Simulation summary

HSE06 predicts that ordered TaAs1.25P0.75 in P1 (remark: doubtful: it includes the strain energy of another functional's geometry) has an enthalpy of mixing ΔH_mix from the C2/m end members TaAs2 and TaP2 of 13.08 meV per atom.
LAK gives ordered TaAs0.75P1.25 in P1 (remark: doubtful: it includes the strain energy of another functional's geometry) an enthalpy of mixing ΔH_mix from the C2/m end members TaAs2 and TaP2 of 15.33 meV per atom.